Simulation summary

r²SCAN predicts that SrAl2Si2 (space group P-3m1) has a density of electronic states g(E) within roughly 0.2 eV on either side of the Fermi level of 0.083 states/eV per atom.
GGA-PBEsol predicts that antiperovskite Cr3GaN (space group Pm-3m) (-3.6% biaxial strain in the (001) plane, other dimensions held) has a density of electronic states g(E) within roughly 0.2 eV on either side of the Fermi level of 0.884 states/eV per atom, a ΔE vs. the undeformed cell of 65.20 meV/atom and a ⟨σ∥⟩ (tension positive) of -29.10 GPa.
r²SCAN predicts that monoclinic ordered TiVSi1.5Ge0.5 (space group Pm) (+1% uniaxial strain along [010]) has a density of electronic states g(E) within roughly 0.2 eV on either side of the Fermi level of 0.638 states/eV per atom, a ΔE vs. the undeformed cell of 0.869 meV/atom and a uniaxial tensile stress (negative in compression) of 1.925 GPa.
LDA gives hexagonal ordered Ta0.4Nb0.6N (space group P-6m2) (+0.8% biaxial strain in the (0001) plane) (remark: doubtful) a density of electronic states g(E) within roughly 0.2 eV on either side of the Fermi level of 0.092 states/eV per atom.
GGA-PBEsol gives rhombohedral CoFe (space group R-3m) (started as R-3m) a density of electronic states g(E) within roughly 0.2 eV on either side of the Fermi level of 1.086 states/eV per atom, a spin polarisation in the vicinity of the Fermi level of -56.86 % and a maximum local spin moment of 2.519 Bohr magnetons. Experimentally, CoFe (ordered CsCl type, Pm-3m) has an ordered moment of 3.05 μB (for Fe, approximate).
LDA predicts that tetragonal Fe3Pt2Mn3 (space group P-4m2) (remark: not the ground state) has a density of electronic states g(E) within roughly 0.2 eV on either side of the Fermi level of 1.872 states/eV per atom, a spin polarisation in the vicinity of the Fermi level of 8.01 % and a maximum local spin moment of 2.549 Bohr magnetons.
r²SCAN gives a sheet of TaWS2Se2 (-1.6% uniaxial strain in its plane, at right angles to a shortest lattice vector) a density of electronic states g(E) within roughly 0.2 eV on either side of the Fermi level of 0.393 states/eV per atom, a ΔE vs. the undeformed cell of 3.251 meV/atom and an in-plane uniaxial stress (+ tensile, − compressive) of -1.910 N/m.
GGA-PBE gives orthorhombic CuTaS3 (space group Amm2) a density of electronic states g(E) within roughly 0.2 eV on either side of the Fermi level of 0.399 states/eV per atom.